DFT results

| compound | case | theory | remark | result |
|---|---|---|---|---|
| B substituting for Si at the coincidence interface of tetragonal WSi2(110) with Ti-terminated TiN(111) | one solute atom per 0.71 nm², matched at 4:9 surface cells, rotated by 0.2°, TiN strained by 1.2% and 0.4% | DFT-r2SCAN | not checked against measurements; an idealized interface, with no sites tried inside the TiN; the conductor would break within itself first | ΔE_seg (substitutional site in bulk WSi2 → TiN fracture surface, < 0 if bound) 0.51 eV |
| Sb substituting for Si at the coincidence interface of tetragonal WSi2(110) with Si-terminated 3C-SiC(111) | 0.71 nm² of interface per solute atom, surface cell ratio 4:9, relative rotation 0.2°, residual SiC strain -1.7% / -2.5% | DFT-r2SCAN | not checked against measurements; an idealized interface, with no sites tried inside the SiC; includes a transfer of charge that parted faces wouldn't have | ΔE_seg (substitutional site in bulk WSi2 → SiC fracture surface, < 0 if bound) -3.81 eV |